Simulation summary

Formula & Space group & System & Theory & Remark & Result \\
\hline
beta-Si3N4 & P63/m & C on N's site next to C on Si's site, charge +2, spin 1/2, on the N site with 3 Si at a mean 1.73 Å, about Cs symmetry, nucleus: N with 1 C at 1.36 Å and 2 Si at 1.80 to 1.86 Å, 2.4 Å from the atom with the most spin, mean of 2 alike & PBEsol on HSE06 geometries & - & ¹⁴N isotropic hyperfine coupling constant 11.1 MHz; ¹⁴N anisotropic hyperfine constant b (A∥ = a + 2b) 1.27 MHz; ¹⁴N quadrupole coupling constant e²qQ/h 2.27 MHz; net unpaired spin inside the atomic Voronoi polyhedron 0.023 electrons \\
GaInO4Zn & P2/m, #10 & N_i, Ga and Zn ordered in rows, charge +1, spin 1, about Cs symmetry, nucleus: N with 1 O at 1.24 Å and 2 In at 2.26 Å, part of the defect and with the most spin & DD-PBE0 on HSE06 geometries & this charge is never the stable one & ¹⁴N isotropic hyperfine coupling constant 20.6 MHz; ¹⁴N anisotropic hyperfine constant b (A∥ = a + 2b) -17.3 MHz; ¹⁴N quadrupole coupling constant e²qQ/h 1.55 MHz; net unpaired spin inside the atomic Voronoi polyhedron 1.195 electrons \\
h-BN & - & H_i-V_N pair, at the measured lattice, charge +1, spin 1/2, about Cs symmetry, nucleus: N with 3 B at 1.39 to 1.47 Å, 1.39 Å from the atom with the most spin, mean of 2 alike & HSE06 & this charge is never the stable one & ¹⁴N isotropic hyperfine coupling constant 9.52 MHz; ¹⁴N anisotropic hyperfine constant b (A∥ = a + 2b) 2.04 MHz; ¹⁴N quadrupole coupling constant e²qQ/h 0.43 MHz; η 0.70; net unpaired spin inside the atomic Voronoi polyhedron 0.025 electrons; s contribution to the site's PAW-sphere spin magnetisation 0.003 electrons \\
wurtzite GaN & P6_3mc, #186 & As_Ga, charge +1, spin 1/2, about C3v symmetry, nucleus: N with 3 Ga at 1.93 Å and 1 As at 2.16 Å, with the most spin & HSE06 & this charge is never the stable one & ¹⁴N isotropic hyperfine coupling constant 103 MHz; ¹⁴N anisotropic hyperfine constant b (A∥ = a + 2b) 17.4 MHz; ¹⁴N quadrupole coupling constant e²qQ/h 1.05 MHz; η 0.00; net unpaired spin inside the atomic Voronoi polyhedron 0.351 electrons; s contribution to the site's PAW-sphere spin magnetisation 0.037 electrons \\
4H-CSi & - & N_i-P_Si pair, 4H polytype, charge +1, spin 1/2, on the quasi-cubic site of Si, about C1 symmetry, nucleus: N with 1 C at 1.36 Å and 2 Si at 1.70 to 1.72 Å, part of the defect, 1.36 Å from the atom with the most spin & r2SCAN on HSE06 geometries & in a test radical the isotropic part was over 25% off the all-electron value & ¹⁴N isotropic hyperfine coupling constant 2.35 MHz; ¹⁴N anisotropic hyperfine constant b (A∥ = a + 2b) 4.69 MHz \\
low quartz (O2Si) & - & N_O-Ga_Si pair, charge -1, spin 1/2, about C1 symmetry, nucleus: N with 1 Si at 1.69 Å and 1 Ga at 1.87 Å, part of the defect and with the most spin & DD-PBE0 on HSE06 geometries & - & ¹⁴N isotropic hyperfine coupling constant 26.3 MHz; ¹⁴N anisotropic hyperfine constant b (A∥ = a + 2b) 40.2 MHz; ¹⁴N quadrupole coupling constant e²qQ/h 5.70 MHz; net unpaired spin inside the atomic Voronoi polyhedron 0.920 electrons \\
w-AlN & - & C_N, charge +1, spin 1, about C1 symmetry, nucleus: N with 4 Al at 1.87 to 1.91 Å, 3.09 Å from the atom with the most spin, mean of 3 alike & r2SCAN on HSE06 geometries & in a test radical the isotropic part was over 25% off the all-electron value & ¹⁴N isotropic hyperfine coupling constant 2.89 MHz; ¹⁴N anisotropic hyperfine constant b (A∥ = a + 2b) 2.01 MHz \\
monoclinic HfO2 & P21/c & interstitial H next to interstitial N, charge -1, spin 1/2, about C1 symmetry, nucleus: N with 1 H at 1.01 Å and 3 Hf at 2.21 to 2.32 Å, part of the defect and with the most spin & r2SCAN on HSE06 geometries & this charge is never the stable one; in a test radical the isotropic part was over 25% off the all-electron value & ¹⁴N isotropic hyperfine coupling constant 42.7 MHz; ¹⁴N anisotropic hyperfine constant b (A∥ = a + 2b) 30.5 MHz \\
sinoite (N2OSi2) & - & H_i-B_Si pair, charge +1, spin 1/2, about C1 symmetry, nucleus: N with 1 B at 1.52 Å and 2 Si at 1.73 to 1.74 Å, 2.57 Å from the atom with the most spin & HSE06 & - & ¹⁴N isotropic hyperfine coupling constant 3.52 MHz; ¹⁴N anisotropic hyperfine constant b (A∥ = a + 2b) 4.21 MHz; ¹⁴N quadrupole coupling constant e²qQ/h -2.05 MHz; η 0.30; net unpaired spin inside the atomic Voronoi polyhedron 0.077 electrons; s contribution to the site's PAW-sphere spin magnetisation 0.002 electrons \\
alpha-Al2O3 & R-3c & N on O's site next to N on O's site, charge +1, spin 1/2, about C1 symmetry, nucleus: N with 1 N at 1.42 Å and 3 Al at 1.86 to 2.01 Å, part of the defect, 1.42 Å from the atom with the most spin & DD-PBE0 on HSE06 geometries & - & ¹⁴N isotropic hyperfine coupling constant 5.01 MHz; ¹⁴N anisotropic hyperfine constant b (A∥ = a + 2b) 14.1 MHz; net unpaired spin inside the atomic Voronoi polyhedron 0.248 electrons \\
β-Ga2O3 & - & N_i, charge 0, spin 1/2, about C1 symmetry, nucleus: N with 1 O at 1.32 Å and 2 Ga at 1.89 to 1.94 Å, part of the defect and with the most spin & r2SCAN on HSE06 geometries & in a test radical the isotropic part was over 25% off the all-electron value & ¹⁴N isotropic hyperfine coupling constant 50.0 MHz; ¹⁴N anisotropic hyperfine constant b (A∥ = a + 2b) 36.1 MHz \\
bixbyite In2O3 & Ia-3 & N on O's site next to Si on In's site, charge +3, spin 1/2, on the In site with 6 O at a mean 2.19 Å, about C1 symmetry, nucleus: N with 1 O at 1.36 Å and 1 Si at 1.79 Å, part of the defect and with the most spin & r2SCAN on HSE06 geometries & in a test radical the isotropic part was over 25% off the all-electron value & ¹⁴N isotropic hyperfine coupling constant 55.0 MHz; ¹⁴N anisotropic hyperfine constant b (A∥ = a + 2b) 37.5 MHz \\
hafnon (HfO4Si) & - & N_O, charge 0, spin 1/2, about Cs symmetry, nucleus: N with 1 Si at 1.71 Å and 2 Hf at 2.16 to 2.27 Å, part of the defect and with the most spin & PBEsol on HSE06 geometries & - & ¹⁴N isotropic hyperfine coupling constant 16.4 MHz; ¹⁴N anisotropic hyperfine constant b (A∥ = a + 2b) 34.8 MHz; ¹⁴N quadrupole coupling constant e²qQ/h 5.59 MHz; net unpaired spin inside the atomic Voronoi polyhedron 0.784 electrons \\